Within PBEsol on HSE06 geometries, the complex formed by scandium replacing gallium and manganese replacing gallium in α-gallium mononitride (charge +2, spin 1, about Cs symmetry, nucleus: Mn with 4 N at 1.78 to 1.81 Å, part of the defect and with the most spin) (remark: not checked against measurements) is found to have a ⁵⁵Mn quadrupole coupling constant C$_{Q}$ of 7.33 MHz. Within HSE06, Mn on Si's site in 3C-SiC (space group F-43m) (3C polytype, charge -2, spin 5/2, about Td symmetry, nucleus: Mn with 4 C at 2.06 Å, part of the defect and with the most spin) (remark: not checked against measurements) is found to have a ⁵⁵Mn quadrupole coupling constant C$_{Q}$ of 0.00 MHz.